First-principles data

HfO2 (polar orthorhombic, No. 29) doped with Ga and Nb on 12.5% and 12.5% of the cation sites respectively, stress-free, one quasi-random Hf24Ga4Nb4O64 cell | r2SCAN meta-GGA | mean static permittivity (at fixed strain): 28.9 | static permittivity along the long axis a (at fixed strain): 19.7 | static permittivity along b (at fixed strain): 32.5 | static permittivity along the polar axis c (at fixed strain): 34.6
oxygen-deficient, aluminum-doped HfO2 in the tetragonal P42/nmc structure (compensating vacancies on 3.12% of O sites, dopants on 12.5% of cation sites and filling one by one the adjacent cation layers stacked along b of the polar cell), stress-free, Hf28Al4O62 cell | r²SCAN+rVV10 (remark: this method missed its lab check; the tetragonal cell is distorted, and is tetragonal only on average) | mean static permittivity (at fixed strain): 33.0 | lowest principal static permittivity (at fixed strain): 22.9 | middle principal static permittivity (at fixed strain): 34.3 | highest principal static permittivity (at fixed strain): 41.7
tetragonal (P42/nmc) HfO2 with Ca on 6.25% of the cation sites and compensating vacancies on 3.12% of the O sites, clamped to the polar phase's (001) plane at 0% biaxial strain, in its own lowest orientation, one quasi-random Hf30Ca2O62 cell | DFT (PBEsol) (remark: the same calculation in r2SCAN+rVV10 missed its lab check; the tetragonal cell is distorted, and is tetragonal only on average) | mean static permittivity (at fixed strain): 27.4 | static permittivity normal to the film (at fixed strain, with its fourfold axis in the film's plane): 28.6 | lowest principal static permittivity (at fixed strain): 23.9 | middle principal static permittivity (at fixed strain): 28.2 | highest principal static permittivity (at fixed strain): 30.2
tetragonal (P42/nmc) Hf0.5Zr0.5O2 with La on 12.5% of the cation sites and compensating vacancies on 3.12% of the O sites, stress-free, one quasi-random Hf14Zr14La4O62 cell | r2SCAN meta-GGA (remark: the same calculation in r2SCAN+rVV10 missed its lab check; the tetragonal cell is distorted, and is tetragonal only on average) | mean static permittivity (at fixed strain): 39.9 | lowest principal static permittivity (at fixed strain): 30.1 | middle principal static permittivity (at fixed strain): 40.5 | highest principal static permittivity (at fixed strain): 49.2
monoclinic (P21/c) Hf0.5Zr0.5O2 with Ge on 3.12% of the cation sites and Ti on 3.12% of the cation sites, stress-free, one quasi-random Hf15Zr15GeTiO64 cell | r2SCAN meta-GGA | mean static permittivity (at fixed strain): 19.8 | lowest principal static permittivity (at fixed strain): 16.3 | middle principal static permittivity (at fixed strain): 20.1 | highest principal static permittivity (at fixed strain): 22.9
Ga-doped polar orthorhombic Hf0.5Zr0.5O2 (Pca2₁) with Ga on 6.25% of cation sites and charge-compensating vacancies on 1.56% of O sites, (001) film at -1% biaxial strain, one quasi-random Hf15Zr15Ga2O63 cell | r²SCAN+rVV10 (remark: not checked against measurements) | mean static permittivity (at fixed strain): 23.7 | static permittivity normal to the film (at fixed strain): 27.5 | mean optical permittivity: 4.84 | static permittivity along the long axis a (at fixed strain): 19.7 | static permittivity along b (at fixed strain): 23.7 | static permittivity along the polar axis c (at fixed strain): 27.5
HfO2 in the tetragonal P42/nmc phase with 6.25% lanthanum and 6.25% niobium substitution on the cation sublattice, stress-free, one quasi-random Hf28La2Nb2O64 cell | r²SCAN+rVV10 (remark: this method missed its lab check; the tetragonal cell is distorted, and is tetragonal only on average) | mean static permittivity (at fixed strain): 36.9 | lowest principal static permittivity (at fixed strain): 21.5 | middle principal static permittivity (at fixed strain): 42.7 | highest principal static permittivity (at fixed strain): 46.6
polar orthorhombic (Pca21) ZrO2, (001) film at -1% biaxial strain | r2SCAN meta-GGA (remark: not checked against measurements) | mean static permittivity (at fixed strain): 24.8 | static permittivity normal to the film (at fixed strain): 26.8 | mean optical permittivity: 5.05 | static permittivity along the long axis a (at fixed strain): 21.2 | static permittivity along b (at fixed strain): 26.4 | static permittivity along the polar axis c (at fixed strain): 26.8
rutile TiO2 with 1 Al for Ti and 1 interstitial H in 8 formula units, lowest arrangement found, (001) film at 0% biaxial strain, space group P1, the ideal rutile cell's axes a ≤ b, single domain at 0 K and fixed strain | DFT (PBEsol) (remark: the same calculation in r2SCAN+rVV10 missed its lab check; undoped rutile TiO2 comes out much too soft) | mean static permittivity: 120 | static permittivity normal to the film: 178 | static permittivity along a: 85.0 | static permittivity along b: 96.7 | static permittivity along c: 178
polar orthorhombic (Pca21) Hf0.5Zr0.5O2 with Ba on 3.12% of the cation sites and compensating vacancies on 1.56% of the O sites, (111) film at 0% biaxial strain, one quasi-random Zr16Hf15BaO63 cell | r2SCAN meta-GGA (remark: not checked against measurements) | mean static permittivity (at fixed strain): 24.1 | static permittivity normal to the film (at fixed strain): 24.1 | mean optical permittivity: 4.85 | static permittivity along the long axis a (at fixed strain): 21.1 | static permittivity along b (at fixed strain): 25.4 | static permittivity along the polar axis c (at fixed strain): 25.7
Y-doped m-ZrO2 (P21/c), 12.5 cat% Y, with 3.12% compensating O vacancies, clamped to the polar phase's (111) plane at +2% biaxial strain, in its own lowest orientation, one quasi-random Zr28Y4O62 cell | r2SCAN meta-GGA (remark: not checked against measurements) | mean static permittivity (at fixed strain): 20.9 | static permittivity normal to the film (at fixed strain, with its long axis at about 55° to the film's normal, its twofold axis at about 55° to the film's normal and the normal within its obtuse angle): 21.3 | mean optical permittivity: 4.80 | lowest principal static permittivity (at fixed strain): 18.0 | middle principal static permittivity (at fixed strain): 21.6 | highest principal static permittivity (at fixed strain): 23.1
polar orthorhombic (Pca21) HfO2 with Sr on 6.25% of the cation sites and compensating vacancies on 3.12% of the O sites, stress-free, one quasi-random Hf30Sr2O62 cell | DFT-LDA | mean static permittivity (at fixed strain): 21.2 | static permittivity along the long axis a (at fixed strain): 19.5 | static permittivity along b (at fixed strain): 22.1 | static permittivity along the polar axis c (at fixed strain): 22.1